DFT results

Formula, Space group, Method, Unit cell dimension a [Å], Unit-cell edge length b [Å], c lattice constant [Å]
K2TiS3, C2/c, r2SCAN, 11.72, 8.338, 6.535